Relaxed structures from a DFT study of the aqueous cleavage of the B-O bond of BF2-OSi(OH)3 (a cluster model of borosilicate glass) by water (helped by H3PO4); 3 further explicit waters

They can include metastable forms and fragments. Learned potentials proposed many of the starting structures.

An intermediate (1 B, 2 F, 14 H, 12 O, 1 P and 1 Si atoms, singlet), relaxed in B3LYP-D4 in a continuum of water:
31
pbc="F F F"
O 1.846 -1.815 0.609
Si 2.228 -0.725 -0.54
O 1.691 -1.117 -2.025
O 3.857 -0.699 -0.681
O 1.627 0.727 -0.054
B 1.326 1.951 -0.765
F 1.558 3.06 0.054
F 2.012 2.064 -1.977
O -0.796 -2.447 0.955
O 0.491 0.905 2.303
P -1.067 0.744 2.232
O -1.639 1.603 3.422
O -1.463 -0.681 2.723
O -1.608 1.103 0.884
O -2.245 -0.999 -0.814
O -0.685 0.025 -2.734
O -0.168 1.979 -1.115
H 0.897 -2.061 0.739
H 0.84 -0.741 -2.356
H 4.394 -0.63 0.122
H -1.033 -3.378 1.087
H -1.356 -2.109 0.209
H 0.972 0.807 1.42
H -1.543 2.567 3.326
H -1.209 -1.44 2.09
H -2.183 -0.222 -0.21
H -3.191 -1.185 -0.917
H -1.377 -0.431 -2.186
H -1.038 0.121 -3.632
H -0.743 1.712 -0.325
H -0.396 1.309 -1.845

An intermediate (1 B, 2 F, 14 H, 12 O, 1 P and 1 Si atoms, singlet), relaxed in B3LYP-D4 in a continuum of water:
31
pbc="F F F"
O 0.242 -1.26 -2.543
Si 0.405 -2 -1.097
O 0.235 -3.583 -1.47
O 1.881 -1.733 -0.401
O -0.625 -1.426 0.004
B -2.036 -1.181 -0.013
F -2.509 -1.09 1.334
F -2.758 -2.199 -0.667
O -0.609 -0.747 3.297
O -2.394 0.093 -0.71
P -1.682 1.464 -0.757
O -0.472 1.295 -1.738
O -2.724 2.443 -1.441
O -1.308 2.065 0.554
O 1.728 2.413 -1.241
O 0.469 1.301 2.201
O 2.481 0.663 0.718
H -0.004 -0.313 -2.478
H 0.4 -4.247 -0.785
H 2.663 -2.099 -0.845
H 2.105 1.853 -0.517
H -1.285 -0.99 2.63
H -0.017 -1.514 3.352
H 3.36 0.648 1.128
H -3.056 2.164 -2.312
H 1.634 3.301 -0.863
H 0.407 1.814 -1.522
H 0.089 0.464 2.662
H 1.291 1.027 1.665
H 2.328 -0.237 0.332
H -0.238 1.611 1.524

An intermediate (1 B, 2 F, 14 H, 12 O, 1 P and 1 Si atoms, singlet), relaxed in B3LYP-D4 in a continuum of water:
31
pbc="F F F"
O -2.385 1.08 -2.058
Si -1.332 1.992 -1.206
O -1.802 2.174 0.348
O -1.41 3.488 -1.885
O 0.136 1.331 -1.346
B 1.337 1.116 -0.625
F 2.469 1.411 -1.408
F 1.414 1.889 0.575
O 1.254 0.381 2.905
O 1.471 -0.322 -0.187
P 0.631 -1.578 -0.439
O 1.328 -2.74 0.298
O 0.586 -2.016 -1.92
O -0.839 -1.38 0.008
O -1.255 -1.047 -3.438
O 2.217 -2.16 2.578
O -1.28 0.062 2.049
H -2.019 0.317 -2.559
H -1.654 1.438 0.986
H -0.953 4.213 -1.434
H 1.902 -1.238 2.764
H 1.478 0.882 3.705
H 1.485 0.959 2.149
H -0.414 0.178 2.522
H -0.143 -1.624 -2.52
H -0.889 -0.735 -4.283
H -1.908 -1.727 -3.676
H 1.699 -2.524 1.257
H 1.822 -2.715 3.269
H -1.921 -0.266 2.7
H -1.024 -0.842 0.87
